Calculated properties

We ran r2SCAN meta-GGA on Ba2Rh5B4 (Fmmm) and found that its electrons per atom (filled shells, Ba 5p) is 5.9, its band centre from the Fermi level (filled shells, Ba 5p) is -13.09 eV, its electrons per atom (filled shells, Rh 4d) is 8.3, its band centre from the Fermi level (filled shells, Rh 4d) is -2.93 eV, its electrons per atom (filled shells, B 2p) is 2.4 and its band centre from the Fermi level (filled shells, B 2p) is -3.57 eV.